Simulation summary

BaSbAsO₆ (space group #149), at 4 gigapascals; TPSS; cell volume per atom 14.5 Å³/atom
Sn2NbTe2 (space group I4/mmm); LDA; cell volume per atom 24.1 Å³/atom